MnFe3Al4 (103) surface (P4/mmm); r2SCAN; WF 4.50 eV
Ti9Ta7N24 (R-3), (40-41) surface; r2SCAN; WF 5.92 eV